Simulation summary

Task: estimate the r2SCAN + one-dimensional multiphonon theory with HSE06 coupling result for C on the N site complexed with a vacant Al site in wurtzite aluminium nitride (P6_3mc) (overall spin moment 1 μB when the defect charge is +1, 0 μB when it is 0, metastable arrangement when it is +1) (remark: it has rearranged away from the named sites; one charge is never the lowest (negative U); the same atoms are lower as another defect; other routes probably dominate; such values missed their lab check badly, and real capture can be far faster).
Answer: electron-capture cross section of the +1 charge state at 300 K, direct multiphonon process 1e-24 cm²

Task: estimate the r2SCAN with semicore states result for an O atom (bonded to 3 In and 1 Zn at 2.05 to 2.35 Å) in amorphous indium zinc oxide with an atomic In:Zn ratio of 5:1 (pristine, quenched model 7) (remark: such values missed their lab check; a learned potential made the glass).
Answer: ¹⁷O quadrupolar coupling constant C_Q 1.91 MHz

Task: estimate the r2SCAN+rVV10 result for the band of the rock of CH3 bonded to Mo and Si (mixed with the rock of CH3 bonded to Si; the highest in wavenumber of 3 such; one mode per cell) at the reacting site after the step SiMe3(NMe2) → SiMe3* + NMe2* on clean (110) surface of molybdenum (1.1 nm² per periodic cell) (remark: the product may have lower forms).
Answer: relative contribution of the named vibration to the band 62 %

Q: What does PBEsol on HSE06 geometries give for C on the O site complexed with Ta on the Hf site in monoclinic hafnium(IV) oxide (P2_1/c) (charge +2, spin 1/2, on the O site with 3 Hf at a mean 2.08 Å, about C1 symmetry, nucleus: Hf with 6 O at 2.06 to 2.24 Å and 1 C at 2.28 Å, 2.28 Å from the atom with the most spin)?
A: The net unpaired spin inside the atomic Voronoi polyhedron is 0.011 electrons.

Q: What does r2SCAN meta-GGA give for an O atom (bonded to 3 Zn; 2.77 Å from the defect) at interstitial H (charge +1; as a hydroxyl; nearest metals Ga at 2.5 Å, Zn at 2.6 Å, Zn at 2.9 Å, Zn at 2.9 Å and Zn at 3.0 Å) in amorphous gallium zinc oxide with an atomic Ga:Zn ratio of 1:5 (remark: not checked against measurements; a learned potential made the glass; without the cell's charged background, about 0.2 eV higher per unit of positive charge; with the core hole its sign may differ)?
A: The initial-state O 1s core-level shift (CLS) from the mean O binding energy in the defect-free film is -0.29 eV and the initial-state O 1s core-level binding energy shift relative to the same atom in the defect-free structure is 0.22 eV.

Q: What does harmonic transition-state theory on r2SCAN+rVV10//rev-vdW-DF2 give for the reaction Ru(CH2CHCH2)2(cod)* → Ru(cyclo[CCH2CH2CHCHCH2CH2CH])(CH2CHCH2)2* + H* on Ru(0001) precovered with 7.5 O per nm² (1.59 nm² cell, cod: 1,5-cyclooctadiene) (remark: the same calculation in rev-vdW-DF2 missed its lab check on clean surfaces' barriers; the barrier may be too high, as the path starts above the reactants' lowest state; any barrier to entering the layer is left out; may be too fast, as any rise to the separated fragments isn't counted)?
A: The log10 of the reactive uptake coefficient at 300 °C, excluding site blocking by the layer is -0.2.

Q: What does rev-vdW-DF2//r2SCAN+rVV10 give for the reaction Ge-H* + Hf(NEtMe)4 → Ge-NEtMe* + HfH(NEtMe)3 (ligand's swap with surface hydrogen) on Ge(100)-(2×1), with one H on each dimer atom (1.28 nm² cell) (remark: not checked against measurements; crowded by its periodic images)?
A: The activation energy from the adsorbed state is 0.91 eV, the ETS relative to separated reactants is 0.15 eV and the reverse barrier from the adsorbed products is 0.15 eV.

Q: What does LAK on r2SCAN geometries give for an O atom (bonded to 3 In and 1 Zn at 1.87 to 2.23 Å) in amorphous 2:1:3 indium-gallium-zinc oxide (pristine, quenched model 5) (remark: such values missed their lab check; a learned potential made the glass)?
A: The ¹⁷O quadrupolar coupling constant C_Q is 2.30 MHz.

Q: What does RPBE give for a N interstitial complexed with a vacant Al site in HfAl3 (I4/mmm) (vacancy on the 4d Al site, in a hole beside the vacant site, D022 structure) (remark: not checked against measurements)?
A: The formation energy relative to the most stable N site in the extreme Al-rich limit, where a native defect has zero formation energy is 1.81 eV, the formation energy relative to the most stable N site in the extreme Hf-rich limit, where a native defect has zero formation energy is 1.09 eV and the formation energy relative to the most stable N site, at the midpoint of the chemical potential range is 1.45 eV.

Q: What does DD-PBE0 on HSE06 geometries give for Ga on the Al site complexed with a Cu interstitial in α-aluminum(III) oxide (R-3c) (charge 0, spin 1/2, about C3 symmetry, nucleus: Cu with 1 Ga at 2.10 Å, 6 O at 2.12 to 2.17 Å and 1 Al at 2.28 Å, part of the defect, 2.1 Å from the atom with the most spin) (remark: not checked against measurements; this charge is never the stable one)?
A: The nuclear quadrupole coupling constant e²qQ/h of ⁶³Cu is -6.84 MHz.

Task: estimate the r2SCAN meta-GGA result for an As dangling bond (backed by one Al, one Ga and one In) near the interface of Al2O3 on As-terminated In0.5Ga0.5As(001) (1.1 Å into the In0.5Ga0.5As from interface 1, the upper As-terminated (001) face of In0.5Ga0.5As against Al2O3, total charge 0, reaction: among the atoms of As• + NH3, a step that breaks As-As and N-H and forms As-H and As-N) (remark: one path at one site in one model; a more direct path may be much lower; not checked against measurements).
Answer: ETS − EIS 1.10 eV and barrier height for the reverse reaction 0.40 eV

Q: What does HSE06 on r2SCAN+rVV10 geometries give for As-substituted zinc blende Al0.75Sc0.25N (2.08% of anion sites) (fully relaxed Al36Sc12N47As supercell, one special quasi-random structure) (remark: not checked against measurements)?
A: The ΔE relative to wurtzite is 104.2 meV per formula unit.